{"compound": "BaAl2Te4", "space_group": "I422", "system": "temperature: 300, carriers: electrons, doping: 19", "method": "r2SCAN", "AMSET input high-frequency relative permittivity": 6.2}
{"compound": "Mg3O4Zn", "space_group": "I4/mmm, No. 139", "system": "temperature: 300, carriers: holes, doping: 19", "method": "r2SCAN", "AMSET input high-frequency relative permittivity": 3.4, "low-frequency dielectric constant used as input to AMSET": 12.3, "effective polar optical phonon energy [meV]": 78, "P-wave modulus (AMSET input) [GPa]": 330}